First-principles data

Compound & System & Theory & Remark & Result \\
\hline
amorphous TiO2 & one H2O molecule, at one cell's bottleneck, centred 1.88 Å from the nearest atom of the undisturbed glass, closest contact H to O 1.32 Å & rev-vdW-DF2 on r2SCAN+rVV10 geometries & not checked against measurements; a learned potential made the glass; for the intact gas, which may also react with the glass; the gas reacts beyond the saddle; a lower path may be missing & energy barrier for permeation from the gas phase to the highest saddle point on the most favourable path through the glass 1.53 eV; percolation barrier for diffusion through the glass, measured from the deepest site 2.16 eV \\
Si$_{44}$N$_{62}$H$_{26}$ supercell representing amorphous SiN:H with 20 at% H & one Ne atom & PBE0-D3(BJ) on r2SCAN+rVV10 geometries & not checked against measurements; the glass is a bond-switching model; in some cells the barrier is only a lower bound for its path, or the top is approximate, as no saddle converged & median activation energy of permeability for 5 model cells (peak of the lowest-barrier path across the glass, gas-phase reference) 1.24 eV; activation energy for diffusion, from the most stable site to the top of the easiest path through the glass (median of 5 cells) 1.15 eV \\
amorphous SiO$_{2}$ structure of typical density obtained via bond-switching moves & one N2 molecule, diffusion bottleneck of a single cell, in an Si7O7 ring, centered 2.38 Å from the closest atom of the guest-free glass, closest contact d(N–O) = 2.53 Å & r2SCAN on r2SCAN+rVV10 geometries & the same calculation in r2SCAN+rVV10 missed its lab check on average over such films; the glass is a bond-switching model & energy barrier for permeation from the gas phase to the highest saddle point on the most favourable path through the glass 0.99 eV; percolation barrier for diffusion through the glass, measured from the deepest site 1.01 eV \\
non-crystalline silicon oxycarbide containing 9 atom % C but no H (simulation cell Si$_{42}$C$_{10}$O$_{64}$) & one CO2 molecule, at the bottleneck of one simulation cell, centered 2.83 Å from the nearest atom of the unperturbed glass, shortest guest–host contact C···O 2.84 Å & r2SCAN+rVV10 & not checked against measurements; the glass is a bond-switching model; for the intact gas, which may also react with the glass; one of the path's saddles is unconfirmed, so the barrier may be too low & energy barrier for permeation from the gas phase to the highest saddle point on the most favourable path through the glass -0.29 eV; percolation barrier for diffusion through the glass, measured from the deepest site 0.15 eV; zero-point energy correction to the permeation barrier 0.02 eV \\